First-principles data

crystal & space group & case & theory & remark & result \\
\hline
Ni$_{2}$In$_{3}$ & P$\bar{3}$m1, no. 164 & - & MACE-MPA-0 (machine-learned potential) & without LO-TO splitting & highest zone-center phonon frequency 191 cm-1 \\
RbIBr2 & P63/mmc & - & HSE06 & - & computed band gap 3.11 eV \\
CsGdO2 & P63/mmc & - & WC & - & largest spin moment on one atom 6.902 μB \\
La4Ru4Si3Ge & I4mm & at 1 GPa & r²SCAN+SOC & - & density of states within about 0.4 eV of the Fermi level 0.655 states/eV per atom \\